Relaxed structures from a DFT study of the reaction O-H* + O-Sn(iPr)(NMe2)2* → (O)2Sn(iPr)(NMe2)* + HNMe2 (later ligand exchange; following O-H* + Sn(iPr)(NMe2)3 → O-Sn(iPr)(NMe2)2* + HNMe2; the grafted Sn is bonded to one O of the surface) on amorphous SiO2 with 4.1 OH per nm²

They can include metastable forms, forms that only their symmetry keeps from distorting, and reference structures, such as a clean host or a free molecule. Many lattices were held, and may come from another functional. Learned potentials proposed many of the starting structures, and made any amorphous part.

A slab (5 C, 23 H, 1 N, 60 O, 29 Si and 1 Sn atoms), relaxed in r2SCAN+rVV10 with the first 34 atoms held:
119
Lattice="12.0481 0 0 -0.1842 12.0409 0 0 0 27.5" pbc="T T F"
H 6.495 8.504 6
H 1.397 2.37 6.221
H 5.891 4.253 6.189
H 11.44 11.547 6.236
O 0.269 11.59 6.618
O 0.771 2.226 6.933
O 8.161 3.645 7.092
H 10.634 4.226 7.212
Si 6.606 3.958 7.436
Si 6.571 8.685 7.449
Si 0.771 0.764 7.654
O 7.192 10.182 7.744
H 2.94 4.14 7.884
Si 9.444 3.98 8.027
O 5.941 2.668 8.148
O 7.549 7.546 8.092
O 5.076 8.57 8.086
O 2.237 0.405 8.21
O 6.488 5.182 8.481
O 9.145 0.083 8.704
O 11.695 0.874 8.784
O 9.067 5.368 8.81
O 3.884 10.753 8.875
O 9.703 2.679 8.951
Si 7.654 6.183 8.968
Si 7.948 10.878 9
Si 3.326 0.06 9.346
Si 10.2 1.178 9.301
Si 4.285 9.267 9.312
O 8.806 9.659 9.647
O 2.968 8.441 9.835
O 6.863 11.426 10.101
O 5.329 9.28 10.562
O 2.308 11.819 10.685
Si 3.007 4.298 9.331
O 3.002 5.894 9.464
O 4.472 1.164 9.661
Si 5.36 2.519 9.666
O 4.377 3.749 9.989
O 1.796 3.6 10.156
O 7.326 6.424 10.537
Si 2.848 7.022 10.579
O 6.529 2.633 10.799
O 10.349 1.096 10.902
Si 9.203 9.48 11.215
O 1.411 6.795 11.299
O 10.686 10.016 11.487
O 11.731 3.274 11.568
O 4.138 7.028 11.579
Si 1.3 3.319 11.677
O 9.009 7.967 11.72
Si 7.111 11.492 11.703
O 9.043 3.186 11.771
Si 10.451 2.359 11.921
Si 4.965 8.4 11.911
O 7.962 0.867 12.027
Si 7.61 2.44 11.994
Si 7.665 7.085 11.965
Si 2.02 0.296 12.14
O 8.184 10.365 12.108
O 1.97 1.929 12.217
O 0.338 11.815 12.37
O 6.412 7.992 12.499
O 1.702 4.579 12.652
O 5.873 11.322 12.731
Si 1.188 6.127 12.769
O 3.974 9.262 12.847
Si 11.445 10.589 12.795
O 7.957 6.035 13.157
O 0.279 9.331 13.297
O 2.784 11.64 13.263
O 10.699 1.816 13.408
O 11.729 6.151 13.382
O 7.112 2.761 13.504
O 1.977 7.183 13.737
Si 3.379 10.29 13.95
O 10.392 11.21 13.885
Si 1.184 8.486 14.349
Si 5.961 11.27 14.381
Si 10.305 0.676 14.489
H 8.02 10.397 14.486
Si 8.28 6.398 14.717
O 8.728 0.928 14.791
Si 7.377 1.838 14.839
O 9.721 7.17 14.768
Si 11.24 6.624 14.881
O 2.289 9.527 14.881
O 7.143 10.258 14.868
O 4.583 10.67 14.942
O 6.215 0.726 14.958
H 7.045 8.253 15.145
O 7.155 7.326 15.41
O 0.139 7.853 15.412
O 8.422 5.035 15.586
O 11.164 0.834 15.833
H 7.469 3.737 15.888
O 11.343 5.411 15.934
O 7.314 2.795 16.133
H 10.896 1.651 16.349
Sn 9.819 4.791 17.022
H 0.44 3.553 17.328
H 9.112 7.916 17.418
N 10.483 2.885 17.464
H 7.148 6.29 17.928
H 8.604 2.085 17.988
C 11.847 3 18.018
H 0.214 1.992 18.133
H 10.702 7.635 18.143
C 9.625 7.538 18.307
C 9.612 2.155 18.397
H 10.006 1.139 18.521
C 9.198 6.11 18.63
C 7.691 5.974 18.823
H 11.871 3.486 19.006
H 7.386 4.953 19.067
H 9.352 8.194 19.142
H 9.572 2.62 19.395
H 9.732 5.742 19.514
H 7.371 6.623 19.647

A slab (5 C, 23 H, 1 N, 60 O, 29 Si and 1 Sn atoms), relaxed in r2SCAN+rVV10 with the first 34 atoms held:
119
Lattice="12.0481 0 0 -0.1842 12.0409 0 0 0 27.5" pbc="T T F"
H 6.495 8.504 6
H 1.397 2.37 6.221
H 5.891 4.253 6.189
H 11.44 11.547 6.236
O 0.269 11.59 6.618
O 0.771 2.226 6.933
O 8.161 3.645 7.092
H 10.634 4.226 7.212
Si 6.606 3.958 7.436
Si 6.571 8.685 7.449
Si 0.771 0.764 7.654
O 7.192 10.182 7.744
H 2.94 4.14 7.884
Si 9.444 3.98 8.027
O 5.941 2.668 8.148
O 7.549 7.546 8.092
O 5.076 8.57 8.086
O 2.237 0.405 8.21
O 6.488 5.182 8.481
O 9.145 0.083 8.704
O 11.695 0.874 8.784
O 9.067 5.368 8.81
O 3.884 10.753 8.875
O 9.703 2.679 8.951
Si 7.654 6.183 8.968
Si 7.948 10.878 9
Si 3.326 0.06 9.346
Si 10.2 1.178 9.301
Si 4.285 9.267 9.312
O 8.806 9.659 9.647
O 2.968 8.441 9.835
O 6.863 11.426 10.101
O 5.329 9.28 10.562
O 2.308 11.819 10.685
Si 3.007 4.298 9.33
O 3.003 5.895 9.463
O 4.472 1.164 9.661
Si 5.36 2.519 9.665
O 4.376 3.749 9.988
O 1.797 3.6 10.156
O 7.328 6.421 10.538
Si 2.849 7.022 10.578
O 6.53 2.635 10.796
O 10.35 1.096 10.902
Si 9.2 9.48 11.216
O 1.411 6.794 11.296
O 10.683 10.016 11.491
O 11.733 3.275 11.568
O 4.138 7.028 11.579
Si 1.301 3.32 11.677
O 9.007 7.966 11.722
Si 7.11 11.495 11.703
O 9.044 3.189 11.767
Si 10.451 2.361 11.919
Si 4.966 8.4 11.911
O 7.962 0.87 12.024
Si 7.611 2.443 11.989
Si 7.665 7.081 11.968
Si 2.019 0.296 12.14
O 8.181 10.367 12.108
O 1.97 1.929 12.218
O 0.336 11.816 12.369
O 6.412 7.991 12.497
O 1.703 4.579 12.652
O 5.87 11.329 12.729
Si 1.188 6.127 12.766
O 3.976 9.262 12.849
Si 11.443 10.59 12.797
O 7.955 6.035 13.165
O 0.279 9.333 13.3
O 2.78 11.638 13.263
O 10.695 1.819 13.408
O 11.727 6.153 13.374
O 7.112 2.768 13.498
O 1.976 7.184 13.735
Si 3.379 10.29 13.95
O 10.393 11.214 13.889
Si 1.183 8.485 14.349
Si 5.956 11.282 14.38
Si 10.296 0.68 14.486
H 8.021 10.425 14.502
Si 8.27 6.42 14.724
O 8.717 0.925 14.779
Si 7.373 1.846 14.833
O 9.719 7.176 14.761
Si 11.236 6.622 14.873
O 2.29 9.525 14.882
O 7.14 10.274 14.87
O 4.58 10.676 14.942
O 6.205 0.74 14.954
H 7.046 8.296 15.108
O 7.147 7.37 15.384
O 0.137 7.849 15.409
O 8.396 5.077 15.629
O 11.143 0.847 15.838
H 7.473 3.747 15.887
O 11.334 5.406 15.921
O 7.323 2.803 16.125
H 10.862 1.662 16.344
Sn 9.816 4.826 17.04
H 0.417 3.539 17.302
H 8.63 7.801 17.38
N 10.451 2.908 17.475
H 10.368 7.914 17.715
H 8.567 2.136 18.026
C 11.834 2.974 17.991
H 0.182 1.954 18.053
C 9.398 7.636 18.139
C 9.588 2.169 18.407
H 9.958 1.14 18.486
C 9.398 6.206 18.667
H 11.899 3.421 18.994
H 8.393 5.931 19.007
H 9.198 8.323 18.97
H 9.587 2.599 19.421
H 11.433 6.192 19.45
C 10.411 5.994 19.787
H 10.378 4.982 20.2
H 10.201 6.693 20.606

A slab (5 C, 23 H, 1 N, 60 O, 29 Si and 1 Sn atoms), relaxed in r2SCAN+rVV10 with the first 34 atoms held:
119
Lattice="12.0481 0 0 -0.1842 12.0409 0 0 0 27.5" pbc="T T F"
H 6.495 8.504 6
H 1.397 2.37 6.221
H 5.891 4.253 6.189
H 11.44 11.547 6.236
O 0.269 11.59 6.618
O 0.771 2.226 6.933
O 8.161 3.645 7.092
H 10.634 4.226 7.212
Si 6.606 3.958 7.436
Si 6.571 8.685 7.449
Si 0.771 0.764 7.654
O 7.192 10.182 7.744
H 2.94 4.14 7.884
Si 9.444 3.98 8.027
O 5.941 2.668 8.148
O 7.549 7.546 8.092
O 5.076 8.57 8.086
O 2.237 0.405 8.21
O 6.488 5.182 8.481
O 9.145 0.083 8.704
O 11.695 0.874 8.784
O 9.067 5.368 8.81
O 3.884 10.753 8.875
O 9.703 2.679 8.951
Si 7.654 6.183 8.968
Si 7.948 10.878 9
Si 3.326 0.06 9.346
Si 10.2 1.178 9.301
Si 4.285 9.267 9.312
O 8.806 9.659 9.647
O 2.968 8.441 9.835
O 6.863 11.426 10.101
O 5.329 9.28 10.562
O 2.308 11.819 10.685
Si 3.032 4.293 9.315
O 3.06 5.891 9.412
O 4.468 1.163 9.657
Si 5.362 2.512 9.664
O 4.389 3.746 9.994
O 1.818 3.577 10.118
O 7.322 6.414 10.537
Si 2.865 7.004 10.534
O 6.518 2.612 10.801
O 10.339 1.104 10.902
O 1.399 6.734 11.175
Si 9.171 9.488 11.238
O 11.721 3.299 11.477
Si 1.289 3.298 11.623
O 4.132 7.013 11.561
O 10.623 10.046 11.624
O 9.008 3.212 11.714
O 8.992 7.966 11.716
Si 7.081 11.502 11.709
Si 10.426 2.414 11.861
Si 4.957 8.387 11.905
Si 7.595 2.445 11.999
Si 7.656 7.075 11.969
Si 1.991 0.257 12.143
O 7.948 0.87 12.054
O 8.126 10.354 12.115
O 1.915 1.899 12.208
O 0.324 11.757 12.405
O 6.397 7.976 12.495
O 1.708 4.554 12.599
Si 1.163 6.103 12.651
O 5.821 11.343 12.714
O 3.964 9.236 12.848
Si 11.372 10.62 12.941
O 7.951 6.041 13.171
O 11.699 6.094 13.222
O 2.737 11.588 13.275
O 10.676 1.947 13.369
O 7.107 2.804 13.5
O 1.933 7.193 13.591
O 0.086 9.326 13.552
Si 3.339 10.232 13.96
O 10.405 11.384 14.029
Si 1.117 8.379 14.386
Si 5.907 11.305 14.368
Si 10.302 0.891 14.539
H 1.857 3.033 14.579
H 8.009 10.579 14.645
Si 8.283 6.433 14.73
O 8.717 1.046 14.839
Si 11.239 6.356 14.786
O 9.784 7.057 14.763
O 6.175 0.769 14.916
Si 7.323 1.907 14.866
O 2.259 9.423 14.874
O 7.106 10.324 14.873
O 4.539 10.676 14.934
H 7.098 8.342 15.11
O 7.194 7.415 15.377
O 0.216 7.493 15.42
O 11.17 4.95 15.57
O 8.346 5.081 15.646
C 1.948 3.06 15.668
H 3.739 4.247 15.684
H 2.271 5.228 15.719
O 11.186 1.349 15.794
H 3.574 1.655 15.751
H 9.278 4.852 15.831
H 1.986 0.882 15.86
H 7.465 3.743 16.074
C 2.721 4.302 16.089
C 2.565 1.758 16.166
O 7.157 2.815 16.17
Sn 11.932 3.161 16.3
H 2.808 4.376 17.177
H 2.657 1.744 17.256
N 11.162 3.315 18.14
H 10.319 1.387 18.153
H 11.758 5.331 18.338
H 9.136 2.688 18.374
H 10.007 5.083 18.469
C 10.162 2.366 18.606
C 10.99 4.644 18.703
H 10.245 2.258 19.695
H 11.079 4.592 19.796

A slab (5 C, 23 H, 1 N, 60 O, 29 Si and 1 Sn atoms), relaxed in r2SCAN+rVV10 with the first 34 atoms held:
119
Lattice="12.0481 0 0 -0.1842 12.0409 0 0 0 27.5" pbc="T T F"
H 6.495 8.504 6
H 1.397 2.37 6.221
H 5.891 4.253 6.189
H 11.44 11.547 6.236
O 0.269 11.59 6.618
O 0.771 2.226 6.933
O 8.161 3.645 7.092
H 10.634 4.226 7.212
Si 6.606 3.958 7.436
Si 6.571 8.685 7.449
Si 0.771 0.764 7.654
O 7.192 10.182 7.744
H 2.94 4.14 7.884
Si 9.444 3.98 8.027
O 5.941 2.668 8.148
O 7.549 7.546 8.092
O 5.076 8.57 8.086
O 2.237 0.405 8.21
O 6.488 5.182 8.481
O 9.145 0.083 8.704
O 11.695 0.874 8.784
O 9.067 5.368 8.81
O 3.884 10.753 8.875
O 9.703 2.679 8.951
Si 7.654 6.183 8.968
Si 7.948 10.878 9
Si 3.326 0.06 9.346
Si 10.2 1.178 9.301
Si 4.285 9.267 9.312
O 8.806 9.659 9.647
O 2.968 8.441 9.835
O 6.863 11.426 10.101
O 5.329 9.28 10.562
O 2.308 11.819 10.685
Si 3.006 4.298 9.331
O 2.998 5.894 9.466
O 4.472 1.164 9.661
Si 5.36 2.52 9.666
O 4.377 3.75 9.988
O 1.797 3.598 10.157
O 7.325 6.425 10.536
Si 2.847 7.023 10.581
O 6.529 2.634 10.799
O 10.35 1.096 10.902
Si 9.204 9.481 11.215
O 1.411 6.797 11.304
O 10.687 10.017 11.487
O 11.732 3.275 11.57
O 4.138 7.028 11.58
Si 1.301 3.32 11.678
O 9.009 7.967 11.719
Si 7.112 11.492 11.703
O 9.043 3.187 11.771
Si 10.451 2.36 11.921
Si 4.965 8.4 11.912
O 7.963 0.868 12.024
Si 7.61 2.44 11.993
Si 7.665 7.086 11.964
Si 2.021 0.297 12.14
O 8.184 10.365 12.108
O 1.971 1.929 12.219
O 0.339 11.815 12.37
O 6.412 7.993 12.499
O 1.703 4.579 12.653
O 5.874 11.323 12.732
Si 1.188 6.127 12.773
O 3.974 9.262 12.848
Si 11.446 10.588 12.795
O 7.957 6.036 13.155
O 0.282 9.33 13.296
O 2.785 11.64 13.262
O 10.699 1.816 13.409
O 11.73 6.148 13.389
O 7.113 2.759 13.503
O 1.977 7.183 13.742
Si 3.38 10.29 13.95
O 10.395 11.209 13.887
Si 1.184 8.487 14.351
Si 5.961 11.271 14.382
Si 10.305 0.675 14.489
H 8.023 10.405 14.504
Si 8.279 6.399 14.715
O 8.727 0.922 14.786
Si 7.378 1.836 14.838
O 9.719 7.172 14.767
Si 11.239 6.626 14.886
O 2.29 9.527 14.882
O 7.141 10.257 14.871
O 4.583 10.669 14.942
O 6.214 0.726 14.96
H 7.042 8.254 15.141
O 7.154 7.326 15.407
O 0.137 7.857 15.413
O 8.421 5.034 15.581
O 11.16 0.836 15.835
H 7.472 3.735 15.884
O 11.338 5.419 15.945
O 7.321 2.794 16.132
H 10.895 1.655 16.347
Sn 9.809 4.792 17.024
H 0.436 3.57 17.316
H 9.052 7.914 17.412
N 10.484 2.89 17.464
H 7.114 6.264 17.911
H 8.61 2.086 18.004
C 11.852 3.01 18.008
H 0.225 2.004 18.115
H 10.648 7.647 18.131
C 9.573 7.541 18.299
C 9.625 2.15 18.399
H 10.018 1.132 18.504
C 9.161 6.109 18.625
C 7.655 5.959 18.81
H 11.88 3.491 18.998
H 7.358 4.936 19.059
H 9.298 8.195 19.135
H 9.599 2.602 19.403
H 9.695 5.751 19.512
H 7.324 6.609 19.628

A slab (5 C, 23 H, 1 N, 60 O, 29 Si and 1 Sn atoms), relaxed in r2SCAN+rVV10 with the first 34 atoms held:
119
Lattice="12.0481 0 0 -0.1842 12.0409 0 0 0 27.5" pbc="T T F"
H 6.495 8.504 6
H 1.397 2.37 6.221
H 5.891 4.253 6.189
H 11.44 11.547 6.236
O 0.269 11.59 6.618
O 0.771 2.226 6.933
O 8.161 3.645 7.092
H 10.634 4.226 7.212
Si 6.606 3.958 7.436
Si 6.571 8.685 7.449
Si 0.771 0.764 7.654
O 7.192 10.182 7.744
H 2.94 4.14 7.884
Si 9.444 3.98 8.027
O 5.941 2.668 8.148
O 7.549 7.546 8.092
O 5.076 8.57 8.086
O 2.237 0.405 8.21
O 6.488 5.182 8.481
O 9.145 0.083 8.704
O 11.695 0.874 8.784
O 9.067 5.368 8.81
O 3.884 10.753 8.875
O 9.703 2.679 8.951
Si 7.654 6.183 8.968
Si 7.948 10.878 9
Si 3.326 0.06 9.346
Si 10.2 1.178 9.301
Si 4.285 9.267 9.312
O 8.806 9.659 9.647
O 2.968 8.441 9.835
O 6.863 11.426 10.101
O 5.329 9.28 10.562
O 2.308 11.819 10.685
Si 3.026 4.294 9.317
O 3.043 5.892 9.422
O 4.469 1.165 9.66
Si 5.361 2.516 9.666
O 4.388 3.752 9.991
O 1.819 3.571 10.124
O 7.34 6.409 10.545
Si 2.854 7.007 10.543
O 6.513 2.628 10.81
O 10.342 1.097 10.901
O 1.392 6.744 11.194
Si 9.169 9.495 11.236
O 11.729 3.283 11.488
Si 1.296 3.294 11.632
O 4.124 7.017 11.566
O 10.628 10.046 11.597
O 9.025 3.216 11.696
O 8.997 7.976 11.729
Si 7.081 11.51 11.709
Si 10.432 2.402 11.863
Si 4.954 8.388 11.904
O 7.954 0.879 12.035
Si 7.612 2.455 11.988
Si 7.662 7.084 11.975
Si 1.992 0.257 12.141
O 8.122 10.359 12.112
O 1.929 1.898 12.213
O 0.321 11.764 12.38
O 6.394 7.977 12.486
O 1.703 4.55 12.606
Si 1.145 6.094 12.663
O 5.814 11.385 12.715
O 3.973 9.241 12.858
Si 11.395 10.602 12.909
O 7.961 6.083 13.206
O 11.672 6.105 13.221
O 2.724 11.582 13.279
O 10.659 1.926 13.373
O 7.176 2.814 13.508
O 0.127 9.311 13.494
O 1.928 7.158 13.623
Si 3.332 10.229 13.966
O 10.441 11.339 14.016
Si 1.107 8.362 14.385
Si 5.885 11.376 14.368
Si 10.326 0.837 14.524
H 1.971 2.583 14.671
O 8.721 0.914 14.792
Si 11.326 6.221 14.84
Si 8.197 6.519 14.769
O 6.167 0.843 14.924
Si 7.405 1.893 14.854
O 2.257 9.407 14.877
O 7.137 10.465 14.882
O 4.533 10.709 14.929
H 7.989 10.924 14.86
O 9.781 6.623 15.009
H 7.382 8.738 14.957
O 7.399 7.813 15.262
O 0.159 7.518 15.406
O 11.679 4.841 15.547
H 2.553 4.818 15.624
H 3.945 3.726 15.674
O 11.186 1.279 15.794
C 2.064 2.691 15.757
O 7.573 5.36 15.756
H 3.591 1.188 15.972
H 7.55 3.772 16.019
H 1.951 0.537 16.116
C 2.937 3.898 16.072
O 7.458 2.802 16.163
Sn 0.017 3.025 16.343
H 6.871 5.725 16.304
C 2.587 1.393 16.36
H 3.034 4.054 17.151
H 2.665 1.458 17.449
N 11.252 3.256 18.159
H 11.705 5.316 18.237
H 10.52 1.285 18.275
H 9.253 2.522 18.314
H 9.969 4.96 18.28
C 10.277 2.285 18.636
C 10.96 4.607 18.607
H 10.295 2.268 19.734
H 10.981 4.637 19.705
